Ru₅Nb₃Ta₂ [P2/m, No. 10], hafnium-on-tantalum substitution, substituted fraction x = 1/6
functional: MACE-MPA-0 (machine-learned potential)
ΔE_sub: -0.62 eV

In₅NP₃As [Cm, No. 8], (010) slab, 4.0 Å thick film
functional: DFT (PBEsol)
surface energy γ: 0.53 J/m^2

Sn₂S₃Te, antimony-on-sulfur substitution (site 2 of 3) in a sheet, substituted fraction x = 1/18
functional: HSE06 hybrid DFT
computed widest band gap in the vicinity of the Fermi level: 0.494 eV
computed energy of the lowest unoccupied state relative to the highest occupied state: 0.000 eV

GaTi₂C MAX phase, copper-on-gallium substitution, x_Cu = 25%
functional: r2SCAN meta-GGA
cell length a: 3.055 Å
lattice parameter c: 13.29 Å
doped-site bond distance d_avg, averaged over the 12 nearest neighbours: 2.891 Å
relative change in volume per atom: -1.275 %